{"formula": "Ta₆GaSb", "sg": "Pm3̄, no. 200", "case": "point defect V_{Ta}⁰, 32-atom cell, chemical potentials of the pure elements", "xc": "r2SCAN", "defect formation enthalpy ΔHf [eV]": 2.1}
{"formula": "Cs2OsO2F4", "sg": "C2/m", "case": "neutral F interstitial, 36-atom cell, from the pure elements", "xc": "PBEsol", "defect formation enthalpy ΔHf [eV]": -0.8}